Computed values

rhombohedral Na2O6SeZr (space group R-3), biaxially strained by +2% in the (0001) plane, cell otherwise fixed by r2SCAN meta-GGA (remark: doubtful: two programs disagree under PBEsol) => energy relative to the unstrained cell 9.664 meV/atom
rhombohedral La2O6SnSr (space group R3), under biaxial strain of +2% in the (0001) plane by GW (G0W0 from r²SCAN) => theoretical band gap 5.18 eV
hexagonal Pd3V (space group P63/mmc) by HISS => density of states within about 0.2 eV of the Fermi level 0.371 states/eV per atom, spin polarisation near the Fermi level 28.20 %, largest spin moment on one atom 2.523 μB
B1 rubidium fluoride by GGA-PBEsol => mean electronic relative permittivity 2.143, long-wavelength refractive index (mean over directions) 1.464, birefringence (extraordinary less ordinary index) 0.000 [observed: electronic permittivity = 1.9 (table mostly at 300 K), refractive index = 1.396 (at 589 nm, 298 K)]
monoclinic Al2CoO6Sr2 (space group C2/m) by PET-OMat-S (machine-learned potential) (remark: without LO-TO splitting) => highest zone-center phonon 903 cm-1
tetragonal Br2Cl4CsOsRb (space group I-4m2) by HSEsol => largest spin moment on one atom 1.539 μB
HfZr3N4 (space group C2/m), -1.5% uniaxial strain along [100] by GGA-PBEsol => volume 11.6 Å³/atom
tetragonal Cu2NiTaTi (space group P4/nmm), biaxially strained by -3.6% in the (110) plane, cell otherwise fixed by PET-OMat-S (machine-learned potential) => energy relative to the unstrained cell 48.70 meV/atom, mean in-plane stress, positive in tension -17.12 GPa
ZrSnSe2Te2 (space group P2/m) by r²SCAN+D3(BJ) => formation energy -0.76 eV/atom
Ta7Ni (space group Im-3m) by r2SCAN meta-GGA => lattice constant a 6.490 Å, density 16.10 g/cm³, mean distance to the nearest neighbour 2.810 Å, shortest distance from Ta to its first shell of neighbours 2.810 Å, longest distance from Ta to its first shell of neighbours 2.810 Å
monoclinic NbTa2Te4 (space group Pm) by PET-MAD-S 1.6 (machine-learned potential) => formation energy -0.45 eV/atom
cubic CoMgMnPt (space group F-43m) by LDA (VWN) => magnetic moment 1.08 μB/atom